Computed values

With r2SCAN, we obtain for a neutral vacant Cs site (Va_Cs) in Cs₂ReFBr₅ in I4mm, No. 107 (36-atom simulation cell, with respect to the elemental phases) (remark: not the ground state) a defect formation energy of 4.71 eV. With HSE06, we obtain for a neutral vacant Se site (Va_Se) (site 6 of 7) in Cd₇HgSe₇Te in Cm, No. 8 (32-atom simulation cell, with respect to the elemental phases) (remark: doubtful: it includes the strain energy of another functional's geometry) a defect formation energy of 2.03 eV. Calculations on a neutral vacant Ir site (Va_Ir) (next to 6 La and 3 Sb) in LaIrSb in P31m, No. 157 (27-atom simulation cell, with respect to the elemental phases) with OFR2 (remark: doubtful: it includes the strain energy of another functional's geometry) yield a defect formation energy of 0.52 eV. Calculations on a neutral vacant Au site (Va_Au) (site 2 of 2) in Zr₃Ti₃Au₂ in Pmm2, No. 25 (32-atom simulation cell, with respect to the elemental phases) with PBEsol yield a defect formation energy of 4.21 eV. With PBEsol, we obtain for a neutral vacant C site (Va_C) (next to 4 Nb and 2 Ti) in TiNb₄TaC₆ in P1, No. 1 (36-atom simulation cell, with respect to the elemental phases) a defect formation energy of 0.25 eV. Calculations on a neutral Al-on-Ga antisite (Al_Ga) in Li₃AlGa₂O₆ in C2/m, No. 12 (36-atom simulation cell, with respect to the elemental phases) with PBEsol+D3 (remark: doubtful: it includes the strain energy of another functional's geometry) yield a defect formation energy of -2.84 eV. With HSE06, we obtain for a neutral Cu interstitial in HfZrO4 in I41md (24-atom cell, from the pure elements) a defect formation energy of 5.71 eV. With PBEsol, we obtain for a neutral Al vacancy (site 2 of 2) in Ga6Al2NP7 in Cm (48-atom cell, from the pure elements) (remark: doubtful) a defect formation energy of 4.53 eV. Calculations on a neutral Bi-on-Cd antisite (Bi_Cd) (site 2 of 2) in CdBiSb in P1, No. 1 (36-atom simulation cell, with respect to the elemental phases) with LDA (remark: doubtful: it includes the strain energy of another functional's geometry) yield a defect formation energy of -0.04 eV. With PBEsol, we obtain for a neutral In-on-Zr antisite (In_Zr) (14-fold site) in Zr₆MnIn₂ in P6̄2m, No. 189 (27-atom simulation cell, with respect to the elemental phases) a defect formation energy of 0.11 eV. With HSE06, we obtain for a neutral Sb-on-Ga antisite (Sb_Ga) (site 2 of 6) in Ga₆AlAsSb₆ in R3m, No. 160 (42-atom simulation cell, with respect to the elemental phases) (remark: doubtful: it includes the strain energy of another functional's geometry) a defect formation energy of 2.24 eV. With PBEsol, we obtain for a neutral As self-interstitial (Asᵢ) in SrRh₆SiAs₃ in P6̄m2, No. 187 (33-atom simulation cell, with respect to the elemental phases) a defect formation energy of 4.39 eV. Calculations on a neutral Cu vacancy in CsNa2CuO2 in I4/mmm (30-atom cell, from the pure elements) with PBEsol yield a defect formation energy of 1.43 eV. With r2SCAN, we obtain for a neutral Hf-on-Sb antisite (Hf_Sb) in Hf₆VSb₂ in P31m, No. 157 (27-atom simulation cell, with respect to the elemental phases) a defect formation energy of 3.08 eV. With PBEsol, we obtain for a neutral Se-on-S antisite (Se_S) (site 2 of 4) in Pb₄S₃Se in P1̄, No. 2 (32-atom simulation cell, with respect to the elemental phases) a defect formation energy of 0.09 eV. Calculations on a neutral vacant Zn site (Va_Zn) (site 3 of 5) in Ca₂Zn₇Al in P4̄m2, No. 115 (30-atom simulation cell, with respect to the elemental phases) with HSE06 (remark: doubtful: it includes the strain energy of another functional's geometry) yield a defect formation energy of 1.22 eV. With PBEsol, we obtain for a neutral Cu-on-Au antisite (Cu_Au) (next to 1 Au, 1 Cu and 6 Sn) in CoAu₂CuSn₄ in P3m1, No. 156 (32-atom simulation cell, with respect to the elemental phases) a defect formation energy of 0.39 eV. With r2SCAN+D3(BJ)-ATM, we obtain for a neutral P-on-In antisite (P_In) (site 1 of 7) in In₇N₂PAs₄ in Imm2, No. 44 (28-atom simulation cell, with respect to the elemental phases) a defect formation energy of 0.70 eV. Calculations on a neutral vacant Zr site (Va_Zr) (site 3 of 3) in ZrTaC₂ in P3m1, No. 156 (36-atom simulation cell, with respect to the elemental phases) with vdW-DF-cx (remark: doubtful: it includes the strain energy of another functional's geometry) yield a defect formation energy of 8.17 eV. With PET-OMAD-S (machine-learned potential), we obtain for a neutral Ge-on-Zn antisite (Ge_Zn) (8-fold site) in Ru₄Zn₂SnGe in P4/mmm, No. 123 (32-atom simulation cell, with respect to the elemental phases) a defect formation energy of -0.92 eV. With PBEsol, we obtain for a neutral F interstitial in NaInGe2O6 in C2/c (40-atom cell, from the pure elements) a defect formation energy of 0.22 eV. Calculations on a neutral vacant Sb site (Va_Sb) in Ti₆CoSb₂ in P6̄2m, No. 189 (27-atom simulation cell, with respect to the elemental phases) with LDA (remark: doubtful: it includes the strain energy of another functional's geometry) yield a defect formation energy of 4.39 eV. With BEEF-vdW, we obtain for a neutral vacant Se site (Va_Se) (site 4 of 4) in Hf₃PtSe₈ in P3̄m1, No. 164 (36-atom simulation cell, with respect to the elemental phases) (remark: doubtful: it includes the strain energy of another functional's geometry) a defect formation energy of 3.48 eV. Calculations on a neutral vacant Hf site (Va_Hf) (site 3 of 3) in Hf₆C₅ in R3̄m, No. 166 (C-rich case, periodic cell with 33 atoms) with PBEsol yield a defect formation energy of 3.85 eV. With r2SCAN, we obtain for a neutral N vacancy in TaWN in P3m1 (27-atom cell, from the pure elements) (remark: doubtful) a defect formation energy of 0.00 eV. Calculations on a neutral Rh self-interstitial (Rhᵢ) in LaRh₂P₂ in P3₂21, No. 154 (30-atom simulation cell, with respect to the elemental phases) with BEEF-vdW (remark: doubtful: it includes the strain energy of another functional's geometry) yield a defect formation energy of 0.40 eV. Calculations on a neutral La-on-Sr antisite (La_Sr) (site 1 of 2) in Sr₂LaInTe₄ in P2/m, No. 10 (32-atom simulation cell, with respect to the elemental phases) with HSE06 (remark: doubtful: it includes the strain energy of another functional's geometry) yield a defect formation energy of 0.00 eV. Calculations on a neutral Ta-on-Al antisite (next to 6 Al and 6 Ta) in ZrTa3Al2C2 in P3m1 (32-atom cell, from the pure elements) with PBEsol yield a defect formation energy of 1.34 eV. Calculations on a neutral vacant Cd site (Va_Cd) in Mg₃Cd₂ZnTe₆ in P4̄m2, No. 115 (48-atom simulation cell, with respect to the elemental phases) with SCAN+rVV10 (remark: doubtful: it includes the strain energy of another functional's geometry) yield a defect formation energy of 3.00 eV. With SevenNet-0 (machine-learned potential), we obtain for a neutral Te-on-Se antisite (Te_Se) (site 1 of 3) in W₂Se₃Te in P6̄m2, No. 187 (36-atom simulation cell, with respect to the elemental phases) (remark: doubtful: it includes the strain energy of another functional's geometry) a defect formation energy of 0.79 eV. Calculations on a neutral vacant Se site (Va_Se) in Sc₂GeSe in R3̄m, No. 166 (28-atom simulation cell, with respect to the elemental phases) with HSE06 (remark: doubtful: it includes the strain energy of another functional's geometry) yield a defect formation energy of 4.58 eV. With SevenNet-0 (machine-learned potential), we obtain for a neutral Ga vacancy (site 3 of 4) in InGa4NAs4 in Cm (30-atom cell, from the pure elements) a defect formation energy of 1.93 eV.